| Formula | Symmetry | Theory | Result |
|---|---|---|---|
| LuZnPO | R-3m | r2SCAN with independent particles and r2SCAN's gap | high-frequency dielectric constant ε∞ in the independent-particle approximation 8.40; spread of the absorption onset energy E_onset between polarisations 0.12 eV |
| TcO3F | P21/c | r2SCAN+rVV10 with independent particles and HSE06's gap | high-frequency dielectric constant ε∞ in the independent-particle approximation 5.03; Abbe coefficient 15.4; spread of the absorption onset energy E_onset between polarisations 0.27 eV; abs. coeff. (589 nm) 0.00 per μm |